Simulation summary

Formula; Space group; Theory; Formation energy per atom [eV/atom]
orthorhombic BaCuScTe₂Se; Cmcm, orthorhombic; r2SCAN+rVV10; -1.49
tetragonal Tb₁₁In₆Ge₄; I4/mmm, tetragonal; r2SCAN meta-GGA; -0.82
monoclinic Sc₃Hf₂NbN₆; C2/m, monoclinic; r2SCAN meta-GGA; -1.98
Sr2MgAg3Ge4; P-4m2; r2SCAN meta-GGA; -0.34